Compound, Symmetry, System, Theory, Remark, Result
porous OSG (SiCOH) with CH3/Si = 2/3 (Si27C18O45H54 cell), -, "one H2O molecule, min.-energy site, 1 cell, d(center–nearest atom) = 2.34 Å in pristine glass, min. contact d(H···O) = 1.99 Å", r2SCAN+rVV10, not checked against measurements; the glass is a bond-switching model, "insertion energy (from the gas phase, negative when bound) -0.50 eV; ΔZPE of dissolution 0.09 eV"
CuAl2, I4/mcm, "interstitial Br, most stable site, Br next to 4 Al and 4 Cu, host Al displaced off the lattice sites, Br taken from Br2 gas", PBEsol on rescaled r2SCAN geometries, "not checked against measurements; the small cell strains the interstitial, raising its energy", dissolution energy neglecting zero-point vibrations 2.32 eV; dissolution energy with r2SCAN zero-point correction 2.34 eV
Ta, Im-3m, "vacancy-trapped chlorine, chlorine uptake from gaseous Cl2 at a site bordered by 5 Ta, counting the cost of creating the vacancy", r2SCAN+rVV10 on rescaled r2SCAN geometries, not checked against measurements, dissolution energy neglecting zero-point vibrations 1.34 eV; dissolution energy with r2SCAN zero-point correction 1.37 eV
TiSi2, Fddd, "In on Ti's site, rich limits set by the pure elements or spontaneous vacancies, ignoring other compounds", optB86b-vdW on r2SCAN geometries, not checked against measurements, "In impurity formation energy in the Ti-rich limit, referenced to bulk In 4.24 eV; In impurity formation energy in the Si-rich limit, referenced to bulk In 2.59 eV"
MoN, Pnma, "W on Mo's site, rich limits set by the pure elements or spontaneous vacancies, ignoring other compounds", optB86b-vdW on r2SCAN geometries, "not checked against measurements; the perfect host can distort, which makes this less sure", "W impurity formation energy in the Mo-rich limit, referenced to bulk W 0.36 eV; W impurity formation energy in the N-rich limit, referenced to bulk W -0.71 eV"
hydrogenated amorphous silicon nitride (SiN:H) with 20% H (modelled as Si44N62H26), -, "one Xe atom, at one cell's lowest site, centred 2.17 Å from the nearest atom of the undisturbed glass, closest contact Xe to H 2.53 Å", PBE0-D3(BJ) on r2SCAN+rVV10 geometries, not checked against measurements; the glass is a bond-switching model, "insertion energy (from the gas phase, negative when bound) 0.72 eV"
intermetallic CoAl, Pm-3m, "fluorine interstitial defect (F_i), ground-state configuration, F adjacent to 2 Al and 2 Co, for HF reacting to give dissolved F and free H2", r2SCAN+rVV10 on rescaled r2SCAN geometries, "not checked against measurements; run without spin, though r2SCAN would give the crystal moments", dissolution energy neglecting zero-point vibrations 4.20 eV; dissolution energy with r2SCAN zero-point correction 4.16 eV
an extra Ru atom in amorphous Zn2SiO4, -, "charge 0, mean over cells' lowest sites", r2SCAN+rVV10 on r2SCAN geometries, not checked against measurements; a learned potential made the glass, incorporation energy with respect to bulk Ru 2.95 eV; solution energy relative to an isolated Ru atom -3.73 eV
intermetallic IrAl, Pm-3m, "nitrogen interstitial defect (N_i), preferred site, N chemical potential from N2(g)", PBEsol on rescaled r2SCAN geometries, "not checked against measurements; the real crystal is probably full of vacancies, unlike this ideal one", dissolution energy neglecting zero-point vibrations 2.94 eV; dissolution energy with r2SCAN zero-point correction 2.97 eV
TiAlN2 (titanium aluminum nitride), I41/amd, "fluorine interstitial defect (F_i), most stable site, F takes a site of N and pushes that atom out, F next to 2 Al and 3 Ti and 1 N, host N displaced off the lattice sites, F taken from F2 gas", r2SCAN+rVV10 on rescaled r2SCAN geometries, not checked against measurements, dissolution energy neglecting zero-point vibrations 1.85 eV; dissolution energy with r2SCAN zero-point correction 1.89 eV
HfN (hafnium nitride), Fm-3m, lithium-for-hafnium substitution (Li_Hf), optB86b-vdW on r2SCAN geometries, not checked against measurements, "defect formation energy of dissolved Li, chemical potentials fixed by bulk Li and bulk Hf 0.48 eV"
Li atom inserted into amorphous Si2N2O, -, "+1 charge state, Fermi level at the middle of the gap, averaged over supercells using the most stable site in each", r2SCAN+rVV10 on r2SCAN geometries, not checked against measurements; a learned potential made the glass; the guest binds to a flaw of the glass in some cells, incorporation energy with respect to bulk Li -1.57 eV; solution energy relative to an isolated Li atom -3.19 eV
an extra Na atom in amorphous Si3N4, -, "charge +1, Fermi level at mid-gap, mean over cells' lowest sites", DD-PBE0 on r2SCAN geometries, not checked against measurements; a learned potential made the glass; the guest binds to a flaw of the glass in some cells, solution energy relative to an isolated Na atom -2.00 eV
TiN (titanium nitride), Fm-3m, ruthenium interstitial defect (Ru_i), optB86b-vdW on r2SCAN geometries, not checked against measurements, E_sol(Ru) vs. bulk Ru 9.46 eV
amorphous sp²-BN, -, "one Cl2 molecule, min.-energy site, 1 cell, d(center–nearest atom) = 2.63 Å in pristine glass, min. contact d(Cl···N) = 2.40 Å", rev-vdW-DF2 on r2SCAN+rVV10 geometries, "not checked against measurements; the glass is a bond-switching model; for the intact gas, which may also react with the glass", "insertion energy (from the gas phase, negative when bound) 0.47 eV"
Ir, Fm-3m, "interstitial Br, most stable site, Br next to 4 Ir, Br taken from HBr with release of H2", r2SCAN meta-GGA, "not checked against measurements; the small cell strains the interstitial, raising its energy", dissolution energy neglecting zero-point vibrations 11.56 eV; solution energy E_sol including zero-point energy 11.60 eV
an extra Ge atom in amorphous Si3N4, -, "charge +1, Fermi level at mid-gap, mean over cells' lowest sites", HSE06 on r2SCAN geometries, not checked against measurements; a learned potential made the glass; the guest binds to a flaw of the glass in some cells; charge or spin leaves the guest in some cells, solution energy relative to an isolated Ge atom -1.20 eV
intermetallic PtAl2, Fm-3m, "one O atom captured by the Al monovacancy, O coordinated by 3 Al, one Pt displaced from its lattice site onto the Al sublattice, vacancy formation energy included, referenced to O2 gas and elemental Al", PBEsol on rescaled r2SCAN geometries, not checked against measurements, dissolution energy neglecting zero-point vibrations -0.21 eV; dissolution energy with r2SCAN zero-point correction -0.18 eV
interstitial Mo atom in hydrogenated amorphous carbon (a-C:H) containing 36 at.% H, -, "+1 charge state, Fermi level at the middle of the gap, averaged over supercells using the most stable site in each", HSE06 on r2SCAN geometries, not checked against measurements; the glass is a bond-switching model, solution energy relative to an isolated Mo atom -2.04 eV
Bi atom inserted into amorphous SiO2, -, "+1 charge state, Fermi level at the middle of the gap, averaged over supercells using the most stable site in each", r2SCAN meta-GGA, not checked against measurements; a learned potential made the glass, incorporation energy with respect to bulk Bi 2.60 eV; solution energy relative to an isolated Bi atom 0.32 eV
interstitial Ca atom in hydrogenated amorphous carbon (a-C:H) containing 36 at.% H, -, "+1 charge state, Fermi level at the middle of the gap, averaged over supercells using the most stable site in each", r2SCAN meta-GGA, not checked against measurements; the glass is a bond-switching model; the glass settled further in some cells; charge or spin leaves the guest in some cells, incorporation energy with respect to bulk Ca 0.33 eV; solution energy relative to an isolated Ca atom -1.78 eV
Ru, P63/mmc, Co on Ru's site, RPBE on r2SCAN geometries, not checked against measurements, E_sol(Co) vs. bulk Co 0.40 eV
Ga atom inserted into amorphous Si3N4, -, "+1 charge state, Fermi level at the middle of the gap, averaged over supercells using the most stable site in each", DD-PBE0 on r2SCAN geometries, not checked against measurements; a learned potential made the glass; the guest binds to a flaw of the glass in some cells; the glass settled further in some cells, solution energy relative to an isolated Ga atom -1.72 eV
Re atom inserted into amorphous TiN, -, "seeded in the largest open-volume sites and relaxed, site-averaged", r2SCAN meta-GGA, not checked against measurements; a learned potential made the glass; the glass settled further at some sites, incorporation energy with respect to bulk Re 1.54 eV